An interstitial N atom complexed with an interstitial O atom (N_i–O_i) in diamond cubic elemental silicon in Fd-3m, #227 (charge +1, Cs symmetry, local vibrational mode: the 6th highest of 6) was studied in r2SCAN, where its angular deviation from ⟨111⟩ of the motion of the oxygen atom in the defect equals 13 degrees.